Simulation summary

* amorphous ternary oxide containing gallium and zinc in a mole ratio of 1 to 5, Zn atom (bonded to 4 O; 2.55 Å from the defect) at interstitial H (charge +1; as a hydroxyl; nearest metals Zn at 2.5 Å, Zn at 2.5 Å, Zn at 2.6 Å, Zn at 2.8 Å and Zn at 2.9 Å): LAK on r2SCAN geometries (remark: such values missed their lab check; a learned potential made the glass; includes a lasting rearrangement of the glass) quadrupole coupling C_Q of ⁶⁷Zn 27.1 MHz
* amorphous ternary oxide containing indium and zinc in a mole ratio of 1 to 2, Zn atom (bonded to 4 O; 3.67 Å from the defect) at an O vacancy holding one H (charge +1; as H on metal; the missing O was bonded to 1 In and 3 Zn; nearest metals Zn at 1.7 Å, Zn at 2.0 Å, Zn at 2.3 Å, In at 2.8 Å and In at 3.1 Å): HSE06 on r2SCAN geometries (remark: such values missed their lab check; a learned potential made the glass; includes a lasting rearrangement of the glass) quadrupole coupling C_Q of ⁶⁷Zn -14.1 MHz